Computed values

- ZrCrMnOs (I-4m2): PET-OMat-S (machine-learned potential) formation energy 0.01 eV per atom